{"formula": "MgPb₂SSe₂", "sg": "P3m1", "xc": "PBEsol", "E_form [eV atom⁻¹]": -0.77}
{"formula": "Sc₃Se₂S", "sg": "Immm", "case": "(001) surface plane, 5.7-Å-thick slab", "xc": "HSE06", "remark": "doubtful: it includes the strain energy of another functional's geometry", "specific surface energy [J m⁻²]": 0.71}
{"formula": "CoMnO3", "sg": "R-3", "xc": "HSE06", "computed largest spacing between adjacent energy levels near the Fermi level [eV]": 2.209, "computed energy gap between occupied and unoccupied states [eV]": 2.209, "largest single-site spin moment (m_max) [μ_B]": 2.716}
{"formula": "NbW2", "sg": "Cmmm", "case": "(010) surface, 13.5 Å film", "xc": "HSE06", "electron work function [eV]": 4.65}
{"formula": "Zn₄In₄PO₉", "sg": "Cm", "case": "long dopant–dopant distance", "xc": "PBEsol+U", "M_tot per cell [μ_B]": 1.998, "largest single-site spin moment (m_max) [μ_B]": 0.330}
{"formula": "MoGa5", "sg": "C2/c", "case": "Zn substituting for Ga (10-fold site), 1 in 30", "xc": "r2SCAN", "substitution energy E_sub [eV]": -0.19}
{"formula": "MgCe₂Ni₂", "sg": "P4/mbm", "case": "(100) surface plane, 7.4-Å-thick slab", "xc": "PBEsol", "density of states within about 0.2 eV of the Fermi energy [states/eV per atom]": 2.519, "spin polarization around the Fermi energy [%]": 50.06, "largest single-site spin moment (m_max) [μ_B]": 0.697}
{"formula": "CuPt-ordered In₀.₅Ga₀.₅Sb", "sg": "R3m", "case": "(112̄0) surface plane, 6.7-Å-thick slab", "xc": "r2SCAN", "ionization energy [eV]": 4.82}